In3Te4 (P-3m1)
functional: r²SCAN+rVV10
E_exf: 16.3 meV/Å²

beta-tin monosulfide (Cmcm, orthorhombic)
functional: r²SCAN+rVV10
E_exf: 30.8 meV/Å²
exfoliation energy without dispersion correction: 13.4 meV/Å²

HfSeS (P3m1, trigonal)
functional: r²SCAN+D4
E_exf: 13.5 meV/Å²
depth of the highest occupied state below the vacuum level in an isolated layer: 6.126 eV
net magnetic moment per unit area of a freestanding monolayer: 0 μB per nm²
calculated offset of the lowest direct gap above the band gap E_g in a free-standing single layer: 0.77 eV
calculated band gap increase from bulk to freestanding monolayer: 0.13 eV

BaCu (P63/mmc)
functional: rev-vdW-DF2
E_exf: 34.99 meV/Å²

CaNa2Si4 (R-3m, rhombohedral)
functional: r²SCAN+rVV10
E_exf: 21.3 meV/Å²

NaSbF4 (P21/c)
functional: r²SCAN+rVV10
E_exf: 26.7 meV/Å²
exfoliation energy without dispersion correction: 15.1 meV/Å²